First-principles data

* La diffusion within the Σ5 symmetric tilt grain boundary with (210) boundary plane and [001] tilt axis in fcc Rh: RPBE (remark: the same calculation in r2SCAN missed its lab check) migration barrier of the pair of substitutional La and a vacancy on Rh sites (along [001]) 3.06 eV, migration barrier of the pair of substitutional La and a vacancy on Rh sites (along [1-20]) 3.71 eV